Calculated properties

Crystal, Case, Functional, Remark, Result
pristine (100) surface of TiN, "tricarbonyl(2,3-dimethylbutadiene)ruthenium adsorbed on a full inhibitor layer of butanal (bound by butanal → C4H7O* + ½ H2; 5.6 per nm²), less one molecule per cell,, 1.78 nm² supercell, gas pressure 10 Pa", transition-state theory on r2SCAN+rVV10, not checked against measurements; its electronic state is in doubt; with estimated vibrations, "log10 of the equilibrium fractional coverage by the intact molecule, ignoring reactions (250 °C) -9.3"
bare Ru(0001) slab, "tricarbonyl(1,3-cyclohexadiene)ruthenium adsorbed on a full inhibitor layer of acetylacetone (enol) (bound by Hacac → C5H7O2* + ½ H2; 2.5 per nm²), 1.57 nm² supercell, gas pressure 10 Pa", transition-state theory on r2SCAN+rVV10, not checked against measurements; with estimated vibrations, "log10 of the equilibrium fractional coverage by the intact molecule, ignoring reactions (250 °C) -7.4"
bare W(110) slab, "HfCl4 adsorbed on a full inhibitor layer of C6H6 (bound by C6H6 → C6H5* + ½ H2; 2.7 per nm²), 1.48 nm² supercell, gas pressure 10 Pa", transition-state theory on optB88-vdW//r2SCAN+rVV10, not checked against measurements; with estimated vibrations, "log10 of the equilibrium fractional coverage by the intact molecule, ignoring reactions (250 °C) -8.1"
"methylated amorphous SiO2 (a model of SiOCH), with 2.8 Si-CH3 and 1.4 OH per nm²", "tricarbonyl(trimethylenemethane)ruthenium adsorbed on a full inhibitor layer of butanoic acid (bound by nPrCOOH + OH* → C4H7O2* + H2O; 0.7 per nm²), 1.45 nm² cell, gas at 10 Pa", transition-state theory on optB88-vdW//r2SCAN+rVV10, not checked against measurements; one patch of a glass that a learned potential made; the slab may have a lower form; with estimated vibrations, "log10 of the equilibrium fractional coverage by the intact molecule, ignoring reactions (250 °C) -7.4"
a-Al2O3 (7.2 OH/nm²), "MoO2Cl2 adsorbed on a full inhibitor layer of 2,2,6,6-tetramethyl-3,5-heptanedione (enol) (bound by Hthd + OH* → C11H19O2* + H2O; 1.8 per nm²), less one molecule per cell,, 1.11 nm² supercell, gas pressure 10 Pa", transition-state theory on HSE06-D3(BJ)//r2SCAN+rVV10, not checked against measurements; one patch of a glass that a learned potential made; the slab has a lower form; with estimated vibrations, "log10 of the equilibrium fractional coverage by the intact molecule, ignoring reactions (400 °C) -0.4"
amorphous Si3N4 with surface densities of 4.3 NH2 and 4.3 NH per nm², "tetrakis(dimethylamido)hafnium adsorbed on a full inhibitor layer of 1,2,4-triazole (bound by triazole + NH2* → C2H2N3* + NH3; 3.4 per nm²), less one molecule per cell,, 1.16 nm² supercell, gas pressure 10 Pa", transition-state theory on r2SCAN+rVV10, not checked against measurements; one patch of a glass that a learned potential made; the slab has a lower form; with estimated vibrations, "log10 of the equilibrium fractional coverage by the intact molecule, ignoring reactions (250 °C) -5.9"
a-HfO2 (6.7 OH/nm²), "HfI4 adsorbed on a full inhibitor layer of butylphosphonic acid (bound by BuPO3H2 + OH* → PC4H10O3* + H2O; 3.3 per nm²), 1.19 nm² supercell, gas pressure 10 Pa", transition-state theory on HSE06-D3(BJ)//r2SCAN+rVV10, not checked against measurements; one patch of a glass that a learned potential made; with estimated vibrations, "log10 of the equilibrium fractional coverage by the intact molecule, ignoring reactions (250 °C) -6.8"